Simulation summary

Pb2CdSeTe2 (space group C2/m), (100) surface, 13.0 Å film / HISS / valence band maximum below the vacuum level: 5.15 eV
Cs2Ga2As2O(110) surface (space group No. 12), 7.6-Å-thick slab / r2SCAN+D4 / valence band maximum below the vacuum level: 3.08 eV
RbAg2Cl3, (010)-cut slab, approximately 8 Å thick, indexed in the unit cell of the ordered structure / r2SCAN / valence band maximum below the vacuum level: 5.76 eV
ZrSHBr, sheet / HISS (remark: doubtful) / valence band maximum below the vacuum level: 7.77 eV
FeNb2O6(001) surface (space group No. 12), 6.0-Å-thick slab / LDA+U / valence band maximum below the vacuum level: 4.56 eV
RbKSe5(010) surface (space group No. 8), 12.6-Å-thick slab / HLE16 (remark: doubtful: the cells may differ in a second way, such as a distortion that only some of them made, so their differences needn't come from the stated change) / valence band maximum below the vacuum level: 5.54 eV
Ca4GeS5, (100)-cut slab, ~9 Å thick, indexed on the ordered crystal's axes, outermost Ca replaced by Cd / HSE06 / valence band maximum below the vacuum level: 5.47 eV
SnGe4SSe4 (space group R3m), (11-20) surface, 3.9 Å film / HISS / valence band maximum below the vacuum level: 5.47 eV
MgMn2Cl6 (space group No. 12), two-dimensional crystal, 2-layer slab / HSE06 (remark: not the ground state) / valence band maximum below the vacuum level: 7.85 eV
CaOCl (space group No. 12), two-dimensional crystal, 1 monolayer / r2SCAN+D3(BJ) / valence band maximum below the vacuum level: 7.70 eV
CaYAuSn (space group F-43m), (110) surface, 5.2 Å film / r2SCAN+SOC / valence band maximum below the vacuum level: 3.45 eV
LuCuZnAs2(11-20) surface (space group No. 156), 6.0-Å-thick slab / PBEsol / valence band maximum below the vacuum level: 4.29 eV
ScSCl (space group No. 59), two-dimensional crystal, 2-layer slab / rev-vdW-DF2 / valence band maximum below the vacuum level: 6.88 eV
Sr2Ta2O7(110) surface (space group No. 12), 16.7-Å-thick slab / HSE06 / valence band maximum below the vacuum level: 7.08 eV
Sr2ZrSnO6(010) surface (space group No. 14), 5.8-Å-thick slab / HSE06 / valence band maximum below the vacuum level: 6.02 eV
TlCdCrCl6(11-20) surface (space group No. 149), 6.5-Å-thick slab / HSE12 / valence band maximum below the vacuum level: 8.23 eV
ZnO(110) surface (space group No. 108), 9.0-Å-thick slab / r2SCAN / valence band maximum below the vacuum level: 6.15 eV [observed: ZnO (P63mc): ionisation energy 7.92 eV]
ordered Mg0.5Zn0.5S(110) surface (space group No. 122), 9.8-Å-thick slab / r2SCAN+D4 / valence band maximum below the vacuum level: 6.47 eV
Ge2Si (space group Cmc21), (110) surface, 11.8 Å film, hydrogen-capped / r2SCAN / valence band maximum below the vacuum level: 4.55 eV
ordered Hf0.5Ti0.5Se2(110) surface (space group No. 74), 10.3-Å-thick slab / r2SCAN / valence band maximum below the vacuum level: 5.79 eV
Cd4SnSe5(100) surface (space group No. 139), 8.1-Å-thick slab / r2SCAN / valence band maximum below the vacuum level: 5.42 eV
alpha-TeO2 (space group P41212), (101) surface, 4.1 Å film / HSE06 / valence band maximum below the vacuum level: 6.52 eV
ordered AlP0.5As0.5(11-20) surface (space group No. 166), 3.6-Å-thick slab / r2SCAN+D4 / valence band maximum below the vacuum level: 4.72 eV
TiS (space group I41md), (100) surface, 11.2 Å film / r2SCAN / valence band maximum below the vacuum level: 4.51 eV